β-Si$_3$N$_4$, Hf$_\text{Si}$-O$_\text{N}$ complex by r2SCAN → metastable (0/+1) CTL above the VBM 3.40 eV, metastable (-3/-2) CTL above the VBM 3.10 eV
MoNb$_2$S$_6$ [#12] by r2SCAN+rVV10 → volume per atom 20 Å³ per atom
ScGd$_3$O$_6$ [#148], (21$\bar{3}$4) surface, GdO-terminated, with GdO and O beneath, from the bulk band edges by HSE06 → EA 0.1 eV
RhLa$_3$O$_6$ [#148], (10$\bar{1}$1) surface, terminated by a half-occupied layer of Rh, with 2 O beneath by r2SCAN → electron work function 4.5 eV
zinc-blende ZnSe, Ru$_\text{i}$ migration, neutral charge state, unpaired electrons: 2 by HSE06 (remark: this method missed its lab check) → ΔE$_m$ for three-dimensional migration 0.86 eV
Nb2W3Mo2 [R-3m], (10-11) surface, ending in Nb over Mo by r2SCAN → electron work function 3.7 eV
černýite (SnCdCu$_2$S$_4$), point defect V$_\text{Cd}$ by r2SCAN with HSE06 band edges (remark: further charges may be stable) → N$_{unpaired}$ (q = 0) 0.00, N$_{unpaired}$ (q = -1) 1, N$_{unpaired}$ (q = -2) 0.00
InCo$_2$U$_2$ [#127], (201) surface, Co-terminated, with U beneath by r2SCAN → outward displacement of the outermost Co atoms relative to the slab centre -0.74 Å
GeO2 [P42/mnm], Au migration by the interstitial mechanism, rutile, charge +3 by HSE06 → migration barrier height along [0 0 1] 0.81 eV
rutile MgF2 [P42/mnm], neutral Mg vacancy, Mg-rich by r2SCAN → formation energy E$_f$ 14.4 eV
In$_2$Si$_2$O$_7$ [#12], In vacancy migration, ion charge: 3, path: the easiest that leads in all three directions by r2SCAN on a learned potential's paths → migration energy for three-dimensional diffusion 2.88 eV
CaAl2O(BO3)2 [R-3c], (01-18) surface, ending in O over Al, O and O, from the bulk band edges by HSE06 → IP 8.5 eV